First-principles data

pentatitanium trisilicide (space group P6_3/mcm, No. 193), V_TiV_Si
functional: RPBE + transition-state theory with r2SCAN vibrations
remark: the same calculation in r2SCAN missed its lab check on diffusion in compounds; uses lower magnetic states in which it wasn't relaxed
log10 of the defect diffusion coefficient along the c axis in cm²/s at 300 °C: -11.5

fluorinated (-111) surface of monoclinic HfO2 with 18.3 F atoms per nm², top Hf atom (originally bonded to already come out onto the surface, 6.3 Å from its site, and has 6 F) carrying 1 NMe2 (the surface has 1 F fewer), after surface restructuring, in a cell of 1.31 nm²
functional: r2SCAN+rVV10
remark: the surface has many rebuilt forms, and lower ones may exist; the surface is metastable, as it has a lower form
Bader charge q of the hafnium atom: 2.72 e
total ligand charge from Bader analysis: -0.48 e
outward displacement of the Hf atom: 0.02 angstrom
length of the shortest bond between Hf and a surface atom: 2.20 angstrom
Nb(Hf–surface), remaining: 3

layered hexagonal (held flat) ZnO with uncompensated vacancies on 6.25% of the O sites, Zn48O45 periodic cell, no epitaxial constraint, relaxed lattice
functional: r2SCAN+rVV10
mean qB(Zn): 1.23 e
mean qB(O): -1.31 e

a 6-atom In cluster on α-cristobalite SiO2(101) with 4.9 F per nm², lowest heaped or upright form
functional: r2SCAN+rVV10
minimum In–In distance within the cluster: 2.86 angstrom
nearest-neighbour distance to surface F: 3.45 angstrom
cluster net charge from Bader analysis: 0.15 e
cluster-projected net spin moment, Hirshfeld scheme: 0.2 μ_B
adhesion energy relative to the free cluster frozen in its supported geometry (positive = bound): 0.48 eV

rutile GeO2 (space group P42/mnm), Al on Ge's site, charge 0, spin 1/2, about Cs symmetry, nucleus: Ge with 6 O at 1.83 to 2.02 Å, 2.02 Å from the atom with the most spin
functional: DD-PBE0 on HSE06 geometries
remark: the isotropic part lacks core polarization
isotropic hyperfine coupling A_iso of the ⁷³Ge nucleus: 5.23 MHz
⁷³Ge dipolar hyperfine constant T (A∥ = a_iso + 2T): 0.18 MHz

amorphous In-Ga-Zn oxide (In:Ga:Zn = 1:3:2), Ga atom (with a share of the trapped electrons; neighbours O at 1.87, 1.91 and 1.97 Å; nearest metal Ga at 2.54 Å; 3.46 Å from the defect) at interstitial H (charge -1; as a hydroxyl; nearest metals Ga at 2.4 Å, In at 2.7 Å, In at 2.8 Å, Ga at 3.1 Å and Zn at 3.4 Å)
functional: HSE06 ΔSCF on r2SCAN geometries
remark: not checked against measurements; a learned potential made the glass; metals trap two of the electrons, and in HSE06 such forms are almost never as stable as charge +1; without the cell's charged background, about 0.2 eV higher per unit of positive charge
XPS chemical shift ΔEb of the Ga 2p level relative to its mean in the defect-free film: -0.18 eV

Si dangling bond bonded to two C atoms and one N atom near the interface between nitrided SiO2 and 4H-SiC(11-20), 0.6 Å into the 4H-SiC from interface 2, total charge +1, reaction: Si-H + H on an anion → bare Si + H2
functional: HSE
remark: one path at one site in one model; this method missed its lab check
reverse barrier: 0.36 eV

gaseous AlMe3(SMe2), name: (dimethyl sulfide)trimethylaluminium
functional: CCSD(T)//ωB97X-D3(BJ)
remark: not checked against measurements
vertical ionization energy: 9.11 eV
adiabatic ionization potential: 8.01 eV
AEA (anion consists of loosely bound fragments): 0.39 eV
VDE (anion optimizes to a loose complex of fragments): 3.76 eV

one extra H2O molecule (intact or dissociated into two OH groups) in amorphous In-Ga-Zn-O (In:Ga:Zn = 2:1:1), at a site beside a void where it rests at charge 0 as two hydroxyls, with O bonded to In at 2.14 Å, In at 2.14 Å, and O bonded to Zn at 2.06 Å, In at 2.12 Å, Fermi level at the conduction band minimum, against water vapour
functional: HSE
remark: a learned potential made the glass; not checked against measurements, and a related check on crystals missed; without dispersion; one site in one model
ΔEf (charge 0): -0.84 eV

Mo(110)-(2×1) with 0.5 ML of O in threefold hollow sites, surface Mo atom (bonded to 2 O and 10 Mo, and to N of the adsorbate; 1.0 Å below the adsorbate-free surface's top heavy atom) beside reacted HfCp(NMe2)3 (split into C9H17HfN2 (on Mo and O) and C2H6N (on Mo)), coverage = 0.89/nm2
functional: r2SCAN ΔSCF on r2SCAN+rVV10 geometries
remark: its lab check passed, but had no case like this; other products may be lower
Fermi-referenced Mo 3d5/2 XPS binding energy calibrated to a single measured peak: 228.41 eV
Mo 3d5/2 binding energy shift relative to the substrate peak: 0.52 eV
initial-state contribution to the Mo 3d5/2 core-level shift relative to the substrate peak: 0.61 eV
screening component of the substrate-referenced molybdenum 3d5/2 binding-energy shift: -0.09 eV

non-crystalline Zn2SiO4, reaction Si-O + HF → Si-F + H-O of one molecule with one Si-O bond, at a representative 1.63 Å Si–O bond, with the attacked Si coordinated by 4 O, and the leaving O by 1 Si and 2 Zn at 122° and 129° to that bond
functional: r2SCAN+rVV10
remark: barely checked against measurements; a learned potential made the glass; other bonds change too; probably about 0.2 eV too low, to judge by coupled cluster on molecules; the search is unsure in glasses with a metal; the molecule is no longer intact at the start; a higher saddle may lie on the way
activation barrier ΔE‡ referenced to the molecule's most stable precursor state at the bond: 0.10 eV

amorphous In-Ga-Zn oxide (In:Ga:Zn = 2:3:1), Ga atom (bonded to 4 O; 3.87 Å from the defect) at interstitial H (charge -1; as H on metal; nearest metals In at 1.8 Å, Ga at 1.8 Å, Zn at 2.8 Å, Ga at 3.0 Å and In at 3.1 Å)
functional: LAK on r2SCAN geometries
remark: such values missed their lab check; a learned potential made the glass; usually not the lowest form at this charge
nuclear quadrupole coupling constant C_Q of ⁷¹Ga: 6.2 MHz

clean TiN (100) facet, reaction Mo(PhEt)2 → C16H19Mo* + H* (by C-H scission, on the surface's metal atoms; Mo(PhEt)2 = bis(ethylbenzene)molybdenum) at a full inhibitor layer of bis(dimethylamino)dimethylsilane (bound by SiMe2(NMe2)2 → SiC4H12N* + C2H6N*; 1.1 per nm²), less one molecule per cell,, surface cell area 1.78 nm², p = 10 Pa
functional: transition-state theory on rev-vdW-DF2//r2SCAN+rVV10
remark: not checked against measurements; a structure isn't fully relaxed; from a constrained structure, not a true saddle; with estimated vibrations
log10 of net reaction events per site per second at 150 °C, disregarding competing reactions: -4.4
log10 of net reaction events per site per second at 250 °C, disregarding competing reactions: -3.9
log10 of net reaction events per site per second at 350 °C, disregarding competing reactions: -3.6

L12 ScRh3, r²SCAN geometry
functional: HSE06 + Boltzmann transport with a constant mean free path
remark: not checked against measurements
[ρ(B) − ρ(0)]/ρ(0) (orbital, B ⊥ J, mean of three axes, Bλ = 100 T nm): 0.67 %
[ρ(B) − ρ(0)]/ρ(0) (orbital, B ⊥ J, mean of three axes, Bλ = 1000 T nm): 28 %
orbital LMR at B × MFP = 100 T nm (mean of three axes): 0.20 %
orbital LMR at B × MFP = 1000 T nm (mean of three axes): 2.9 %

isolated neutral P–Mo diatomic system, lowest-energy state found, separate α and β spatial orbitals
functional: scalar-relativistic r2SCAN
net number of unpaired electrons at 1.1 Å: 1
net number of unpaired electrons at 1.2 Å: 1
net number of unpaired electrons at 1.3 Å: 3
net number of unpaired electrons at 1.4 Å: 3
net number of unpaired electrons at 1.5 Å: 3
net number of unpaired electrons at 1.6 Å: 3

bare W(110) surface, reaction Mo(cht)(CO)3 → C10H7MoO3* + H* (by C-H scission; Mo(cht)(CO)3 = tricarbonyl(cycloheptatriene)molybdenum) at a full inhibitor layer of (dimethylamino)trimethylsilane (bound by SiMe3(NMe2) → SiC5H14N* + ½ H2; 2.0 per nm²), less one molecule per cell,, supercell area of 1.48 nm²
functional: r2SCAN+rVV10
remark: an unconfirmed saddle; other bonds change too
reacting C···H separation at the transition state: 1.51 angstrom
reacting H···W separation at the transition state: 1.82 angstrom
reacting C···W separation at the transition state: 2.25 angstrom

gaseous NiO2⁻, quartet, anion of: nickel dioxide
functional: ωB97X-D3(BJ)
remark: a ground state's spin is unsure
ZPE correction: 0.126 eV

interstitial molecular O2 in amorphous indium gallium oxide (In:Ga = 3:1), at a site beside a void where it rests at charge 0 as a triplet O2 molecule, with O bonded to In at 2.57 Å, and O bonded to In at 2.47 Å, Fermi level at the conduction band minimum, against O2 gas
functional: DD-PBE0
remark: a learned potential made the glass; not checked against measurements, and a related check on crystals missed; without dispersion; one site in one model
ΔEf (charge 0): 1.70 eV
ΔEf (charge -1): 0.62 eV
ΔEf (charge -2): -0.22 eV

Ti2AlC (space group P6_3/mmc, No. 194), interstitial ruthenium diffusion
functional: PBEsol on r2SCAN geometries
remark: not checked against measurements
Em in the (001) plane: 0.56 eV
Em (3D), upper bound: 7.25 eV
formation energy of the highest transition state for Ru migration, referenced to bulk Ru: 1.28 eV

the gas-phase protolysis NbCl5 + H2O2 → Nb(OOH)Cl4 + HCl
functional: r2SCAN-D4//ωB97X-D3(BJ)
remark: the same calculation in ωB97M-V missed its lab check on activation energies
enthalpy of activation at 298 K (singlet pathway, from separated reactants): -2.7 kJ mol⁻¹

Si(100) slab with Br surface coverage of 1.7 atoms per square nanometre, built from the bare p(2×2) surface with buckled dimers, reaction HBr(g) → Br(surface) + 1/2 H2(g), cell area 1.18 nm²
functional: rev-vdW-DF2//r2SCAN+rVV10
remark: r2SCAN+rVV10 missed its lab check on metals
integral reaction energy at this coverage, averaged from zero coverage: -1.81 eV

diffusion of the Co self-interstitial along the coincidence interface of Si-terminated CoSi2(111) with Ru(0001), CSL-type match of 7:13 surface cells, in-plane rotation 5.2°, Ru strain 2% and 2%
functional: RPBE
remark: the same calculation in r2SCAN missed its lab check; an idealized interface
defect formation energy at the boundary minus that of the same defect in bulk CoSi2: -0.39 eV

a shorted capacitor of wurtzite AlN (0001) between Al(111) electrodes, 6 cation planes thick, fcc Al strained to fit the film, abrupt single-domain model, planes counted from the interface that the polarization points away from
functional: r2SCAN+rVV10
remark: not checked against measurements; an electrode reconstructed
average Bader charge of the cations in cation plane 1: 2.40 e
average Bader charge of the cations in cation plane 2: 2.40 e
average Bader charge of the cations in cation plane 3: 2.40 e
average Bader charge of the cations in cation plane 4: 2.40 e
average Bader charge of the cations in cation plane 5: 2.40 e
average Bader charge of the cations in cation plane 6: 2.13 e

one Sn-for-Al substitution 5.3 Å deep in Al3Ta(110) with Al termination
functional: BEEF-vdW on rescaled rev-vdW-DF2 geometries
remark: the same calculation in rev-vdW-DF2 missed its lab check on pure metals
substitutional energy of Sn at the Al site (reference states: crystalline α-Sn and Al): 1.24 eV

NiAl(110) slab with one Ru atom substituted at the Al site 4.2 Å below its Al/Ni-terminated surface
functional: BEEF-vdW on rescaled rev-vdW-DF2 geometries
remark: the same calculation in rev-vdW-DF2 missed its lab check on pure metals
energy to replace one aluminum atom with ruthenium using the elemental solids as reservoirs: 1.99 eV

(111) facet of SrF2, reaction Sr* + 2 F* + Hacac(g) → Sr vacancy + SrF(acac)(g) + HF(g) at a top Sr atom (originally bonded to 7 F), cell area 1.29 nm²
functional: ωB97M-V//r2SCAN+rVV10
remark: r2SCAN+rVV10 missed its lab check on which materials etch
overall reaction energy, normalised to the number of atoms removed: 6.29 eV

NH2 adsorbate on hydroxylated hexagonal wurtzite ZnO(10-10) with surface densities of 3.0 nm⁻² terminal OH, 3.0 nm⁻² bridging OH and 3.0 nm⁻² H2O, 0.75 intact molecules per nm²
functional: ωB97M-V//r2SCAN+rVV10
remark: not checked against measurements
energy of adsorption, negative when adsorption is favorable: -0.22 eV

one added water molecule (whole or as two hydroxyls) in amorphous In-Ga-Zn oxide (In:Ga:Zn = 5:1:6), at a site beside a void where it rests at charge 0 as two hydroxyls, with O bonded to In at 2.16 Å, In at 2.23 Å, Zn at 2.42 Å, and O bonded to In at 2.17 Å, Zn at 2.19 Å, In at 2.25 Å, Fermi level at the conduction band minimum, against water vapour
functional: HISS
remark: a learned potential made the glass; not checked against measurements, and a related check on crystals missed; without dispersion; one site in one model
ΔEf (charge 0): -0.94 eV

LiPdIn2 (space group Fm-3m, No. 225)
functional: r²SCAN
remark: not checked against measurements
In p-state weight in the summed PDOS at EF: 56 %
In d contribution to the projected density of states at the Fermi level: 1 %

Ti2TlC (space group P6_3/mmc, No. 194), r²SCAN geometry
functional: HSE
specific Sharvin conductance, (0001) plane: 0.148 ×10¹⁵ S/m²
specific Sharvin conductance, (10-10) plane: 0.442 ×10¹⁵ S/m²
specific Sharvin conductance, (11-20) plane: 0.421 ×10¹⁵ S/m²
specific Sharvin conductance, (10-11) plane: 0.436 ×10¹⁵ S/m²

monoclinic hafnium dioxide (space group P2_1/c, No. 14), point defect Co_Hf
functional: r²SCAN
N_unpaired (q = +1): 2
N_unpaired (q = -1): 4
N_unpaired (q = -2): 3
N_unpaired (q = -3): 2
local magnetic moment on the Co atom in charge state +1, within its PAW sphere: 1.36 μ_B
local magnetic moment on the Co atom in charge state -1, within its PAW sphere: 3.02 μ_B

copper (space group Fm-3m, No. 225), brittle cleavage on a (111) plane containing an interstitial hydrogen layer, H in the uncleaved crystal, H areal density 4.52 nm⁻², i.e. 1 per 4 primitive 2D cells, uncharged cell, interlayer spacing 2.06 Å at the cut
functional: r²SCAN
H Bader charge: -0.27 e
nearest H–Cu separation: 1.826 angstrom
out-of-plane expansion at the sheet: 0.08 angstrom